1. Sr2La3Ge3 [P6_3/mcm], (10-12)-oriented surface: DFT-r2SCAN γ_surf 0.64 J m-2
2. Ga8Si48Te7 [R3m], (0001) surface: r2SCAN+D4 γ_surf 0.11 J m-2